Calculated properties

Q: What does GGA-PBEsol give for the (001) surface of Cu2ZrSSeTe in C2/m (14.0 Å film)?
A: The electron affinity χ is 4.10 eV.

Q: What does LDA give for the (001) surface of SrY2F8 in C2 (5.1 Å film)?
A: The electron affinity χ is 1.97 eV.